DFT results

| Crystal | Case | Functional | Remark | Base-10 logarithm of the per-site net rate in s⁻¹ at 150 °C, assuming no competing reactions | Base-10 logarithm of the per-site net rate in s⁻¹ at 250 °C, assuming no competing reactions | Base-10 logarithm of the per-site net rate in s⁻¹ at 350 °C, assuming no competing reactions |
|---|---|---|---|---|---|---|
| a-SiO2 (4.1 OH/nm²) | reaction O-H* + HfCl4 → O-HfCl3* + HCl at a full inhibitor layer of (dimethylamino)trimethylsilane (bound by SiMe3(NMe2) + H* → SiC3H9* + C2H7N; 2.8 per nm²), 1.45 nm² periodic slab, gas held at 10 Pa | transition-state theory on HSE06-D3(BJ)//r2SCAN+rVV10 | not checked against measurements; one patch of a glass that a learned potential made; the slab has a lower form; with estimated vibrations | -9.8 | -8.1 | -7.0 |
| amorphous HfO2 with 6.7 OH per nm² | reaction O-H* + Hf(NMe2)4 → O-Hf(NMe2)3* + HNMe2 (Hf(NMe2)4 = tetrakis(dimethylamido)hafnium) at a full inhibitor layer of (diethylamino)trimethylsilane (bound by SiMe3(NEt2) + H* → SiC3H9* + C4H11N; 2.5 per nm²), 1.19 nm² cell, gas at 10 Pa | transition-state theory on ωB97M-V//r2SCAN+rVV10 | not checked against measurements; a surface atom is drawn up, over an unknown barrier; one patch of a glass that a learned potential made; the top may be a constrained point on the way into the layer; with estimated vibrations | -13.6 | -12.0 | -10.9 |
| amorphous Si3N4 with 4.3 NH2 and 4.3 NH per nm² | reaction [CH3O3S]* + Ru(EtCp)2 → EtCp* + [CH3O3S]Ru(EtCp) (Ru(EtCp)2 = bis(ethylcyclopentadienyl)ruthenium) at a full inhibitor layer of methanesulfonic acid (bound by MeSO3H + NH2* → CH3SO3* + NH3; 3.4 per nm²), 1.16 nm² cell, gas at 10 Pa | transition-state theory on optB88-vdW//r2SCAN+rVV10 | not checked against measurements; from a constrained structure, not a true saddle; its edge-sharing tetrahedra may be unusually reactive; one patch of a glass that a learned potential made; the final products' energy is unknown; the slab has a lower form; with estimated vibrations | -60.1 | -48.9 | -41.3 |
| Ru(0001) (clean surface) | reaction Ru(tmm)(CO)3 → C7H5O3Ru* + H* (by C-H scission; Ru(tmm)(CO)3 = tricarbonyl(trimethylenemethane)ruthenium) at a full inhibitor layer of acetylacetone (enol) (bound by Hacac → C5H7O2* + ½ H2; 2.5 per nm²), less one molecule per cell,, 1.57 nm² periodic slab, gas held at 10 Pa | transition-state theory on rev-vdW-DF2//r2SCAN+rVV10 | not checked against measurements; from a constrained structure, not a true saddle; the rate leaves out the wait in a deeper state, so may be far too fast; the top may be a constrained point on the way into the layer; with estimated vibrations | 3.0 | 2.3 | 1.8 |